First-principles data

corundum (Al₂O₃), technetium-for-aluminum substitution, charge -1, spin 1/2, about C3 symmetry, nucleus: O with 4 Al at 1.83 to 2.01 Å, 4.4 Å from the atom with the most spin, mean of 3 alike
functional: r2SCAN on HSE06 geometries
¹⁷O nuclear quadrupole coupling e²Qq/h: 2.06 MHz
Voronoi spin population of the atom: 0.001 electrons

m-HfO₂, silicon-for-hafnium substitution paired with an indium-for-hafnium substitution, charge 0, spin 1/2, about C1 symmetry, nucleus: O with 1 Si at 1.83 Å and 2 Hf at 2.11 Å, 2.48 Å from the atom with the most spin
functional: r2SCAN on HSE06 geometries
remark: a lower, rearranged state exists
¹⁷O nuclear quadrupole coupling e²Qq/h: -2.72 MHz
Voronoi spin population of the atom: 0.022 electrons